DFT results

Formula & Space group & Theory & Tuned share of exact exchange at short range [%] & Spread of the Wannier function that it's tuned on [Å²] \\
\hline
rhombohedral rubidium metaphosphate & R3m & an optimally tuned hybrid (PBE-based) & 45.8 & 3.00 \\